Simulation summary

Formula	Space group	Case	Functional	Remark	Calculated width of the largest electronic gap close to E_F [eV]	Calculated HOMO-LUMO gap [eV]
ordered Mg0.5Zn0.5S0.5Se0.5	P3m1, no. 156	substitutional antimony impurity at the sulfur site (next to 4 Zn), sublattice concentration 1/12	PBE+D3(BJ)	doubtful: the moment doesn't fit the electron count, so bands are partly filled on this k-mesh	1.104	0.000